DFT results

an A-type yttria(0001) slab (11.8 Å film) was studied in PBE, where its surface energy γ equals 0.71 J/m2. When Y2O3 (cubic, Ia-3) is measured, the mean surface energy is 1.66 J/m² (surface enthalpy).